First-principles data

Compound, Space group, Functional, Remark, Highest Γ-point phonon frequency [cm^-1]
monoclinic TaW2Ru, No. 12, hybrid DFT (HSE06), without LO-TO splitting, 236